First-principles data

Q: What does SevenNet-0 (machine-learned potential) give for Ni4Sn3Sb (Cm)?
A: The mean atomic volume is 17.4 Å³/atom.

Q: What does GFN1-xTB (tight binding) give for ZrIr8 (I4/mmm)?
A: The mean atomic volume is 16.6 Å³/atom.

Task: estimate the GGA-PBEsol result for Ru2PtNiAl4 (P4mm).
Answer: mean atomic volume 13.1 Å³/atom

Task: estimate the GGA-PBEsol result for Rh5Ge (C2/m) (+3% biaxial strain in the (001) plane).
Answer: mean atomic volume 14.2 Å³/atom

Task: estimate the r²SCAN+D3(BJ) result for TlGaSSe (P63mc) (+2.4% uniaxial strain along [11-20]).
Answer: mean atomic volume 26.0 Å³/atom

Q: What does MACE-MPA-0 (machine-learned potential) give for NiGaSe2 (Pmm2, No. 25) (remark: doubtful: it relaxed to a cell whose proportions differ from the given one's by over 8%)?
A: The mean atomic volume is 21.3 Å³/atom.

Task: estimate the r²SCAN+D3(BJ) result for ZrNb2MoS8 (Imm2, No. 44).
Answer: mean atomic volume 19.7 Å³/atom

Q: What does SevenNet-0 (machine-learned potential) give for MoP2 (Cmc21, No. 36) ((001) in-plane biaxial strain of +0.8%)?
A: The mean atomic volume is 15.0 Å³/atom.